Simulation summary

Task: estimate the PET-MAD-S 1.6 (machine-learned potential) result for Sr2Pb2Mg2P2BiSb (Cm).
Answer: ΔH_f -0.68 eV atom⁻¹

Q: What does RPA@r2SCAN give for KIrS2 (P-3m1, #164)?
A: The ΔH_f is -0.89 eV atom⁻¹.

Q: What does r2SCAN give for NbPt8 (I4/mmm, #139)?
A: The ΔH_f is -0.42 eV atom⁻¹.

Task: estimate the TM result for Mo4S6TeSe (P1, #1) (remark: doubtful: it includes the strain energy of another functional's geometry).
Answer: ΔH_f -0.87 eV atom⁻¹

Q: What does LDA give for NaLi2LaP2 (P-3m1, #164) (remark: doubtful: it includes the strain energy of another functional's geometry)?
A: The ΔH_f is -0.97 eV atom⁻¹.

Task: estimate the PBEsol result for Hf2Nb2C3 (C2/m).
Answer: ΔH_f -0.82 eV atom⁻¹

Q: What does HSE06 give for Pb2BiNbO6 (R3, #146) (remark: doubtful: it includes the strain energy of another functional's geometry)?
A: The ΔH_f is -1.68 eV atom⁻¹.

Task: estimate the rev-vdW-DF2 result for Mo3Se3S2Te (Cm).
Answer: ΔH_f -0.72 eV atom⁻¹

Q: What does PBEsol give for n = 3 Ruddlesden-Popper Ba4Pb3O10?
A: The ΔH_f is -1.93 eV atom⁻¹.

Q: What does r2SCAN+rVV10 give for Y4AgAuZn2 (Pmm2, #25) (remark: doubtful: it includes the strain energy of another functional's geometry)?
A: The ΔH_f is -0.53 eV atom⁻¹.

Task: estimate the PET-OMat-S (machine-learned potential) result for PdAuAg2Sn6 (P2, #3) (remark: doubtful: it relaxed to a cell whose proportions differ from the given one's by over 8%).
Answer: ΔH_f -0.09 eV atom⁻¹

Task: estimate the HSE06+D3(BJ) result for XeC2O4F2 (C2/m, #12) (remark: doubtful: it includes the strain energy of another functional's geometry).
Answer: ΔH_f -1.03 eV atom⁻¹

Task: estimate the MACE-MPA-0 (machine-learned potential) result for Pd3Si4 (R-3m, #166).
Answer: ΔH_f -0.31 eV atom⁻¹

Task: estimate the SevenNet-l3i5 (machine-learned potential) result for MgCdZnSe2S (P1, #1) (P1 order with 50% unlike pairs).
Answer: ΔH_f -0.88 eV atom⁻¹

Q: What does vdW-DF-cx give for Ga3B3N4As2 (Amm2) (remark: doubtful: it includes the strain energy of another functional's geometry)?
A: The ΔH_f is 0.04 eV atom⁻¹.

Task: estimate the HSE06 result for LaFeSi2 (Cmcm, #63) (remark: doubtful: it includes the strain energy of another functional's geometry).
Answer: ΔH_f -0.37 eV atom⁻¹

Task: estimate the PBEsol result for Y5PAs4 (Immm, #71).
Answer: ΔH_f -1.60 eV atom⁻¹

Task: estimate the r2SCAN result for Cu3AuZn (C2/c, #15).
Answer: ΔH_f -0.08 eV atom⁻¹

Q: What does PBEsol give for BaSr3Cd4Bi4S2 (Amm2, #38)?
A: The ΔH_f is -0.61 eV atom⁻¹.

Q: What does SCAN+rVV10 give for GeSb4STe6 (P-3m1, #164)?
A: The ΔH_f is -0.12 eV atom⁻¹.

Q: What does r2SCAN give for ScBi3Sb2Te9 (P3m1, #156) (remark: doubtful: it includes the strain energy of another functional's geometry)?
A: The ΔH_f is -0.40 eV atom⁻¹.

Q: What does SG4 give for Mg3Au4Al (I4/mmm)?
A: The ΔH_f is -0.53 eV atom⁻¹.

Q: What does LDA give for Mg3Cd2ZnS6 (P-4m2, #115) (remark: doubtful: it includes the strain energy of another functional's geometry)?
A: The ΔH_f is -1.11 eV atom⁻¹.

Q: What does r2SCAN give for Pb5GeSe3S3 (P4/mmm, #123)?
A: The ΔH_f is -0.56 eV atom⁻¹.

Task: estimate the r2SCAN+SOC result for AgHfNbC (P2/m).
Answer: ΔH_f -0.45 eV atom⁻¹

Task: estimate the r2SCAN result for Mn2Pd8Ga (C2/m, #12) (remark: not the ground state; doubtful: it includes the strain energy of another functional's geometry).
Answer: ΔH_f -0.39 eV atom⁻¹

Task: estimate the PBEsol result for Ni4CuSe8 (F-43m, #216).
Answer: ΔH_f -0.28 eV atom⁻¹

Q: What does SevenNet-0 (machine-learned potential) give for NbAg8 (I4/mmm)?
A: The ΔH_f is 0.13 eV atom⁻¹.

Task: estimate the LDA result for Mg4Zn2STe5 (P3m1).
Answer: ΔH_f -0.62 eV atom⁻¹

Task: estimate the PET-OMAD-S (machine-learned potential) result for CaTiIrGa (F-43m, #216).
Answer: ΔH_f -0.38 eV atom⁻¹

Q: What does PBE+U give for Eu2ZnAs2 (P6_3mc, #186)?
A: The ΔH_f is -0.92 eV atom⁻¹.

Q: What does PBEsol give for Pd8AgGe2 (C2/m, #12)?
A: The ΔH_f is -0.32 eV atom⁻¹.